Simulation summary

Cs2LiGaF6 (space group #164) by PBE -> shear modulus G 9 GPa, Young modulus 23 GPa